Within PBEsol ΔSCF on r2SCAN+rVV10 geometries, a Ru atom (bonded to 4 O, and to As of the surface) of intact adsorbed RuO4 on clean (110)-oriented GaAs surface (coverage 0.74 per nm²) (remark: its lab check passed, but had no case like this; partly dissociated, with a bond stretched by over 18%; its calibration, in a metal, may not carry over; a bond of the surface opens; less sure, as electrons probably drifted into a level that the hole pulls down; functionals disagree widely; less sure for a transition metal in a compound) is found to have a Ru 3d5/2 BE (vs. E_vac of the adsorbate-free surface, one-point calibration to experiment) of 287.80 eV.

An O atom (bonded to 3 Ga and 1 Zn; to 2 Ga and 1 Zn without the defect; 3.40 Å from the defect) at an O vacancy holding two H (charge +2; as one H on metal and a hydroxyl; the missing O was bonded to 1 In, 1 Ga and 1 Zn; nearest metals Ga at 2.0 Å, In at 2.2 Å, Zn at 2.2 Å, Ga at 3.2 Å and Ga at 3.8 Å) in amorphous indium gallium zinc oxide with an atomic ratio of In:Ga:Zn = 1:4:1 was studied in DFT-r2SCAN (remark: such values missed their lab check; a learned potential made the glass), where its nuclear quadrupole coupling constant C_Q of ¹⁷O equals -3.51 MHz and its electric field gradient asymmetry parameter equals 0.73.

Within HISS, a regular Si-Si bond with added 2 F near the interface of Si4O5N2 on Si(001) (0.1 Å into the amorphous Si4O5N2 from interface 2) (remark: one site in one model; a lower state of another sort isn't counted; not checked against measurements) is found to have a total energy gain from adding 2 free F atoms, charge state 0 throughout of 8.55 eV, an energy released on binding 2 free F atoms, E_F = E_VBM of Si of 8.55 eV, a binding energy of 2 F atoms with respect to free atoms, positive for bound, Fermi level at the middle of the Si band gap of 8.55 eV and an E_bind (positive = bound) referenced to 2 F atoms in vacuum, E_F = E_C of Si of 8.55 eV.

Within DFT-HSE06, missing N atom near the interface of a HfO2 film on GaN(0001) (6.2 Å into the GaN from interface 2, the N face, (000-1), of GaN against HfO2, at a site bonded to 4 Ga) (remark: one site in one model) is found to have a total spin magnetisation in charge state +1 of 0.00 μB and a shortest Ga···Ga separation across the vacancy, charge state +1 of 3.14 Å.

An Al atom (bonded to 3 N at 1.87 to 1.93 Å; 1.9 Å from the defect's centre; 3.5 Å into the Al0.25Ga0.75N from the interface at the Ga face (0001) of Al0.25Ga0.75N) at an N vacancy (charge 0; spin moment 1 μB; 4.0 Å into the Al0.25Ga0.75N from the interface at the Ga face (0001) of Al0.25Ga0.75N) in a stack of Al2O3 on Al0.25Ga0.75N(0001) was studied in HSE06 ΔSCF (remark: atoms' shifts narrowly missed their lab check; one small model of the interface; the glass has partly ordered; the mean of any spin-split line; includes a move of the unpaired electrons, which photoemission may not show; the frozen core made Al's shifts 12% off in test molecules), where its Al 2p chemical shift relative to the same atom in the absence of the defect equals 0.03 eV.

A pair made of Al at the Hf position and Al at the Hf position in ordered Hf0.5Zr0.5O2 (space group Pc, no. 7) (polar orthorhombic phase, Hf and Zr in alternate (001) planes, charge -1, spin 1/2, about C1 symmetry, nucleus: Hf with 7 O at 2.05 to 2.31 Å, 3.61 Å from the atom with the most spin) was studied in r2SCAN on HSE06 geometries (remark: this charge is never the stable one; the isotropic part lacks core polarization), where its A_iso(¹⁷⁷Hf) equals -8.68 MHz and its ¹⁷⁷Hf anisotropic hyperfine parameter b (A∥ = a + 2b) equals 0.48 MHz.

Within DFT-r2SCAN, C on Si's site next to vanadium (V, which isn't a vacancy) on Si's site in 4H-SiC (space group P63mc) (4H polytype, charge +1, Cs symmetry, local vibrational mode: the 5th highest of 6 found about its light atoms, mostly of atoms other than the defect's C, in a phonon gap) (remark: its lab check passed, but had no case like this; the defect has a further local mode, which wasn't calculated) is found to have a harmonic frequency of 681 cm^-1.

Within PBEsol ΔSCF on HSE06 geometries, a C atom (bonded to 1 H at 1.11 Å and 3 Si at 1.86 to 1.90 Å; bonded to the added H; 1.1 Å into the 4H-SiC from the interface at the C face (000-1) of 4H-SiC) at interstitial H (charge 0; spin moment 1 μB; 2.1 Å into the 4H-SiC from the interface at the C face (000-1) of 4H-SiC) in a stack of 4H-SiC substrate with its polar faces covered by nitrided SiO2 (remark: atoms' shifts narrowly missed their lab check; one small model of the interface; the mean of any spin-split line) is found to have a C 1s chemical shift relative to the same atom in the absence of the defect of -2.05 eV.

Within DFT-PBEsol, Mo on Ta's site at the ⟨100⟩ edge dislocation in tantalum metal (space group Im-3m, no. 229) (Burgers vector ⟨100⟩, line along ⟨011⟩, glide plane (011), one defect per 9.3 Å of line) is found to have a Mo nearest-neighbour distance in bulk of 2.79 Å and a net charge on the molybdenum atom from Löwdin population analysis, in the bulk of 0.08 e.

an extra Mo atom in amorphous SrTiO3 (charge 0, mean over cells) was studied in DFT-r2SCAN (remark: a learned potential made the glass; an electronic state is unsure; a saddle is unconfirmed), where its Bader charge of Mo at the highest-energy point of the migration path equals 0.98 e, its total magnetic moment at the transition state of migration equals 0.0 μB, its d_min(Mo–X), X = any atom, migration saddle point equals 1.87 Å and its glass strain energy at the top of the migration barrier equals 6.75 eV.

Within ωB97M-V//r2SCAN+rVV10, ZrCl4 adsorbed on GaN(0001), with three Cl for every four top Ga atoms (coverage 0.95 per nm², intact) (remark: not checked against measurements; the slab has an unscreened polarization field; a bond of the surface opens) is found to have an E_slab+ads − E_slab − E_ads,free of -0.66 eV.

Within HSE06 (partly with r2SCAN force constants) + T-matrix and Boltzmann transport, the Li interstitial in IGZO (space group R3m, no. 160) (ordered model, charge +1, no free-carrier scattering, 1e20 defects/cm³) (remark: the same calculation in r2SCAN missed its lab check on dopants that give free carriers; the defect's scattering is probably a little low; the real, disordered material conducts heat much less well) is found to have a κ_L ∥ c at room temperature of 16.4 W/(m K).